DFT results

At the r2SCAN level, a neutral vacancy on the Ni sublattice in monoclinic NiTi (space group P21/m) (Ti-rich chemical potentials, 24 atoms per supercell, biaxial ε∥ = -1.5% in (010)) (remark: doubtful: it includes the strain energy of another functional's geometry) shows a formation energy of 1.39 eV.